compound & symmetry & case & method & remark & ΔH$_{f}$ [eV atom⁻¹] & lab value \\
\hline
Ti$_{3}$Mo$_{2}$Pt & Cmmm & - & PBEsol & - & -0.47 & - \\
Bi2Sb4STe8 & Cm & sheet, 1 layer & rVV10 & - & -0.09 & - \\
AgAu$_{2}$Sn & Cmc2$_{1}$ & - & SG4 & doubtful: it includes the strain energy of another functional's geometry & -0.03 & - \\
AgInSe2O8 & C2/m & - & MS2 & doubtful: it includes the strain energy of another functional's geometry & -0.77 & - \\
CaMg5Ag2 & Immm & - & r2SCAN+SOC & doubtful: it includes the strain energy of another functional's geometry & -0.13 & - \\
RbTlIn$_{2}$Cl$_{4}$ & P2/m & - & optB88-vdW & - & -1.40 & - \\
CoNiCu2 & P2/m & - & HSE06 & doubtful: it includes the strain energy of another functional's geometry & 0.04 & - \\
ordered CaGa$_{1.5}$Al$_{0.5}$ & Cm & - & PET-OMAD-S (machine-learned potential) & - & -0.50 & - \\
Sc$_{4}$FeTe & C2/c & - & HSE06 & doubtful: it includes the strain energy of another functional's geometry & -0.33 & - \\
Mg$_{4}$CdHgSe$_{6}$ & P1 & - & r2SCAN & - & -1.14 & - \\
BaTiO$_{3}$ (barium titanium oxide) & C222$_{1}$ & - & AM05 & doubtful: it includes the strain energy of another functional's geometry & -3.09 & BaTiO3 (P4mm): formation enthalpy = -1659.8 kJ/mol (298 K) \\
ordered Cu$_{2}$ZnSi$_{0.5}$Ge$_{0.5}$S$_{2}$Te$_{2}$ & Amm2 & - & r2SCAN & - & -0.36 & - \\
Nb$_{8}$InHgAl$_{2}$C$_{4}$ & Imm2 & - & r2SCAN & - & -0.56 & - \\
ScUCo$_{3}$Ge & P6$_{3}$mc & - & HSE06 & - & -0.09 & - \\
Ti$_{5}$O & C2/c & - & r2SCAN & - & -1.03 & - \\
MnAs2F12 & P-1 & sheet, 1 layer & rVV10 & - & -2.15 & - \\
Ag$_{3}$PS$_{4}$ (silver tetrathiophosphate) & Pmn2$_{1}$ & - & HSE06 & - & -0.28 & - \\
Cs$_{2}$TaCl$_{6}$ & P-3m1 & - & MS2 & - & -1.77 & Cs2TaCl6 (Fm-3m): formation enthalpy = -1711 kJ/mol (single crystal, 298 K) \\
Ga$_{2}$GeS & I-42d & - & optB88-vdW & - & -0.40 & - \\
Y$_{3}$PdAg$_{2}$ & P4/mmm & - & HSE06 & doubtful: it includes the strain energy of another functional's geometry & -0.57 & - \\
HfZr$_{5}$O$_{6}$ & P-62m & - & HSE06 & - & -2.77 & - \\
Fr2PdH6 & Fm-3m & - & PET-MAD-S 1.6 (machine-learned potential) & - & -0.23 & - \\
Sc$_{2}$InN & Cmcm & - & AM05 & doubtful: it includes the strain energy of another functional's geometry & -1.31 & - \\
BaWFeP$_{2}$ & I-4m2 & - & PBEsol & - & -0.66 & - \\